1. V₂ScB₆ (P6/mmm), 42% unlike-species pairs, P6/mmm ordering: GGA-PBEsol density of states within about 0.4 eV of the Fermi energy 0.296 states/eV per atom, arithmetic mean of the Voigt and Reuss shear moduli 250.9 GPa, isotropic Young's modulus in the Voigt–Reuss–Hill (VRH) scheme 569.9 GPa, elastic stiffness coefficient c11 651.7 GPa, elastic stiffness coefficient c12 85.91 GPa, elastic stiffness coefficient c13 112.4 GPa
2. Ga₃AuSc₂ (P3m1), shear strain of +5.4% between the [0001] and [112̄0] directions: PET-MAD-S 1.6 (machine-learned potential) total energy per atom referenced to zero strain 10.48 meV atom⁻¹, stress in shear 3.366 GPa
3. Kr (Fm3̄m), under 1 GPa pressure: r2SCAN+D3(BJ) volume 39.0 Å3/atom
4. Co₃Sc₆AsP₂ (C2), under 7.5 GPa pressure: HSE06 density of states within about 0.4 eV of the Fermi energy 0.359 states/eV per atom
5. C50H56F4N4S2 (P-1): rMS-RPBEl (remark: doubtful) electron effective mass 1.95 m_0
6. Zn₄Cd₆Sr (P6̄m2): LDA density of states within about 0.4 eV of the Fermi energy 0.298 states/eV per atom
7. SnAl₂CdO₆ (P3̄m1), +2% biaxial strain in (0001), no Poisson relaxation: MACE-MPA-0+D3(BJ) (machine-learned potential) total energy per atom referenced to zero strain 10.10 meV atom⁻¹, mean biaxial stress (tension positive) 6.605 GPa
8. PtFeBaP₂ (F222): GGA-PBEsol E_form -0.84 eV per atom
9. Nb12WO33 (C2): HSE06 calculated band gap 3.51 eV
10. TiTaGe2Si2 (F222): r2SCAN+SOC density of states within about 0.2 eV of the Fermi energy 0.282 states/eV per atom
11. GaAlCo₂Fe₂Ti₂ (P4̄m2): HSEsol calculated band gap 1.14 eV
12. AlCoF₆ (R3̄): GGA-PBEsol density of states within about 0.2 eV of the Fermi energy 0.863 states/eV per atom, DOS spin polarization near E_F -100 %, maximum local spin moment 3.033 μ_B
13. Eu2STe (Pmc21): SevenNet-l3i5 (machine-learned potential) (remark: without LO-TO splitting) highest phonon wavenumber at q = 0 (without LO–TO splitting) 226 1/cm
14. C₁₀H₆In₂F₄N₄ (C2/m): HSE06+D3 calculated minimum direct band gap 4.465 eV
15. BeMgLi₂N₂ (R3m): PET-OMat-S (machine-learned potential) (remark: doubtful: the cell is unstable against strain in DFT) elastic stiffness coefficient c11 115.6 GPa, elastic stiffness coefficient c12 143.6 GPa, elastic stiffness coefficient c13 60.68 GPa, elastic stiffness coefficient c33 218.1 GPa, elastic stiffness coefficient c44 73.97 GPa
16. Al₅Co (P6̄2m): SCAN+rVV10 volume 14.2 Å3/atom
17. Bi₃Be₄Na (R3̄m): GGA-PBEsol density of states within about 0.2 eV of the Fermi energy 0.147 states/eV per atom
18. GaCoMoC (P3̄m1): PET-OMat-S (machine-learned potential) (remark: without LO-TO splitting) highest phonon wavenumber at q = 0 (without LO–TO splitting) 628 1/cm
19. V4W (R-3m): r²SCAN density of states within about 0.2 eV of the Fermi energy 1.379 states/eV per atom
20. PtCoAs (P4/nmm): LDA (remark: doubtful: it includes the strain energy of another functional's geometry) E_form -0.19 eV per atom
21. K₂N₂Cl (C2/m): r²SCAN density of states within about 0.2 eV of the Fermi energy 0.528 states/eV per atom
22. GaNi₆Co (P4/mmm): HSE06 (remark: doubtful: it includes the strain energy of another functional's geometry) E_form -0.23 eV per atom
23. CoPt3 (Cmmm): HISS density of states within about 0.2 eV of the Fermi energy 0.355 states/eV per atom, DOS spin polarization near E_F -14.01 %, maximum local spin moment 2.451 μ_B [measured: CoPt3 (L1_2 ordered, Pm-3m): ordered moment 1.64 μB (for Co, bulk, chemically ordered, polarized neutron scattering)]
24. KTlS (Pnma): HSE06 calculated minimum direct band gap 2.029 eV, hole effective mass (harmonic mean over directions) 1.851 m_0